First-principles data

Within r2SCAN, an O atom (bonded to 2 In, 1 Ga and 1 Zn; 3.41 Å from the defect) at an O vacancy (charge 0; the missing O was bonded to 3 In and 1 Ga; nearest metals In at 1.7 Å, Ga at 1.8 Å, In at 2.4 Å, In at 2.6 Å and Zn at 3.3 Å) in low-density a-InGaZnO4 (ρ = 5.53 g/cm³) (remark: such values missed their lab check; a learned potential made the glass; the sign means little, as η is near 1) is found to have a quadrupole coupling C_Q of ¹⁷O of 1.51 MHz and a field-gradient asymmetry η of 0.91.